Computed values

Q: What does HSE12s give for MgHgTeSe (Pm) (remark: doubtful: it includes the strain energy of another functional's geometry)?
A: The mixing energy relative to MgHgTe$_2$ and MgHgSe$_2$ in the Pmn21 structure is 16.82 meV/atom.